First-principles data

Q: What does DFT (r2SCAN) give for the midpoint of the slip by 1/6[11-2] on (111) in a random fcc Cu0.917Si0.083 alloy (without segregation) (remark: not checked against measurements)?
A: The generalized stacking fault energy is 149 mJ/m².

Task: estimate the DFT (r2SCAN) result for the (111) generalized stacking fault at the midpoint of the 1/6[11-2] shear in an fcc Cu0.25Au0.75 random solid solution (no segregation) (remark: not checked against measurements).
Answer: generalized stacking fault energy 86.8 mJ/m²

Q: What does DFT (r2SCAN) give for the (111) generalized stacking fault at the midpoint of the 1/6[11-2] shear in an fcc Cu0.917Zn0.083 random solid solution (no segregation) (remark: not checked against measurements)?
A: The generalized stacking fault energy is 172 mJ/m².

Q: What does DFT (r2SCAN) give for the half-way point of a 1/3[1-100] shear on the (0001) plane of a random hcp Ru0.833Pt0.167 alloy (no segregation) (remark: not checked against measurements)?
A: The generalized stacking fault energy is 774 mJ/m².

Task: estimate the PBEsol on r²SCAN geometries result for a body-centered cubic W0.917Re0.083 random alloy midway through 1/2[1-11] slip on the (110) plane (no segregation) (remark: not checked against measurements).
Answer: generalized stacking fault energy 1660 mJ/m²

Task: estimate the RPBE on r²SCAN geometries result for the (111) generalized stacking fault at the midpoint of the 1/6[11-2] shear in an fcc Cu0.5Pd0.5 random solid solution (no segregation) (remark: not checked against measurements).
Answer: generalized stacking fault energy 156 mJ/m²

Task: estimate the PBEsol on r²SCAN geometries result for the (111) generalized stacking fault at the midpoint of the 1/6[11-2] shear in an fcc Ag0.25Au0.75 random solid solution (no segregation) (remark: not checked against measurements).
Answer: generalized stacking fault energy 104 mJ/m²

Q: What does DFT (r2SCAN) give for the midpoint of the slip by 1/6[11-2] on (111) in a random fcc Ag0.833Al0.167 alloy (without segregation) (remark: not checked against measurements)?
A: The generalized stacking fault energy is 93.8 mJ/m².

Q: What does DFT (r2SCAN) give for the (111) generalized stacking fault at the midpoint of the 1/6[11-2] shear in an fcc Au0.917Ni0.083 random solid solution (no segregation) (remark: not checked against measurements; a lower, probably false magnetic state was set aside)?
A: The generalized stacking fault energy is 87.2 mJ/m².

Q: What does RPBE on r²SCAN geometries give for the half-way point of a 1/3[1-100] shear on the (0001) plane of a random hcp Ru0.833Mo0.167 alloy (no segregation) (remark: not checked against measurements)?
A: The generalized stacking fault energy is 750 mJ/m².

Q: What does DFT (r2SCAN) give for the midpoint of the slip by 1/3[1-100] on (0001) in a random hcp Ru0.667W0.333 alloy (without segregation) (remark: not checked against measurements)?
A: The generalized stacking fault energy is 581 mJ/m².

Q: What does RPBE on r²SCAN geometries give for the midpoint of the slip by 1/3[1-100] on (0001) in a random hcp Ru0.667Ir0.333 alloy (without segregation) (remark: not checked against measurements)?
A: The generalized stacking fault energy is 806 mJ/m².

Task: estimate the DFT (r2SCAN) result for the half-way point of a 1/3[1-100] shear on the (0001) plane of a random hcp Ru0.917Pt0.083 alloy (no segregation) (remark: not checked against measurements).
Answer: generalized stacking fault energy 886 mJ/m²

Task: estimate the RPBE on r²SCAN geometries result for the midpoint of the slip by 1/6[11-2] on (111) in a random fcc Cu0.917In0.083 alloy (without segregation) (remark: not checked against measurements).
Answer: generalized stacking fault energy 106 mJ/m²

Q: What does PBEsol on r²SCAN geometries give for the (111) generalized stacking fault at the midpoint of the 1/6[11-2] shear in an fcc Au0.917Sn0.083 random solid solution (no segregation) (remark: not checked against measurements)?
A: The generalized stacking fault energy is 56.2 mJ/m².

Task: estimate the PBEsol on r²SCAN geometries result for the midpoint of the slip by 1/2[1-11] on (110) in a random bcc Mo0.75Ti0.25 alloy (without segregation) (remark: not checked against measurements).
Answer: generalized stacking fault energy 1317 mJ/m²

Task: estimate the DFT (r2SCAN) result for the half-way point of a 1/3[1-100] shear on the (0001) plane of a random hcp Ru0.917Ti0.083 alloy (no segregation) (remark: not checked against measurements).
Answer: generalized stacking fault energy 828 mJ/m²

Task: estimate the PBEsol on r²SCAN geometries result for the (111) generalized stacking fault at the midpoint of the 1/6[11-2] shear in an fcc Cu0.75Pt0.25 random solid solution (no segregation) (remark: not checked against measurements).
Answer: generalized stacking fault energy 193 mJ/m²

Q: What does RPBE on r²SCAN geometries give for the (111) generalized stacking fault at the midpoint of the 1/6[11-2] shear in an fcc Ag0.75Pd0.25 random solid solution (no segregation) (remark: not checked against measurements)?
A: The generalized stacking fault energy is 106 mJ/m².

Task: estimate the DFT (r2SCAN) result for the half-way point of a 1/3[1-100] shear on the (0001) plane of a random hcp Ti0.917Al0.083 alloy (no segregation) (remark: not checked against measurements; a lower, probably false magnetic state was set aside).
Answer: generalized stacking fault energy 339 mJ/m²